DFT results

formula; symmetry; case; functional; remark; ω_max(Γ) [1/cm]
Nb2Ti3Cu4; P-3m1; -; HSE06; without LO-TO splitting; 265
Zr2PdAu3Al2; P3m1; -; EAM (force field); without LO-TO splitting; 241
orthorhombic Y4CoTe3; Cmmm; -; SevenNet-l3i5 (machine-learned potential); without LO-TO splitting; 168
rosiaite (lead metaantimonate); -; -; PBEsol; without LO-TO splitting; 640
cubic RhSn2; Fm-3m; -; vdW-DF-C09; without LO-TO splitting; 164
monoclinic Si2H2Cl4; P21/c; pressurized to 1 GPa; r2SCAN+D3(BJ); without LO-TO splitting; 2305
C9H8BrNS; P-1; -; rVV10; without LO-TO splitting; 3114
tetragonal Ta3TiV2Pt2; I4mm; -; MACE-MPA-0 (machine-learned potential); without LO-TO splitting; 221
C10H16N2O2; P-1; at 1.5 GPa; r2SCAN+D3(BJ); without LO-TO splitting; 3459
orthorhombic YSc2Ge4; Immm; -; PET-OMat-S (machine-learned potential); without LO-TO splitting; 251
cubic yttrium monoselenide (YSe); Pm-3m; -; r2SCAN; without LO-TO splitting; 132
tetragonal Ta8CP3; P422; -; SevenNet-l3i5 (machine-learned potential); without LO-TO splitting; 411
tetragonal RbZnBi; P4/nmm; -; LDA; without LO-TO splitting; 168
tetragonal Y4CGe2; I4/mmm; -; PBEsol; without LO-TO splitting; 516
trigonal LuAlSi2; P-3m1; -; PBEsol; without LO-TO splitting; 403
trigonal MnNi3Al2; P-3m1; -; SevenNet-l3i5 (machine-learned potential); without LO-TO splitting; 307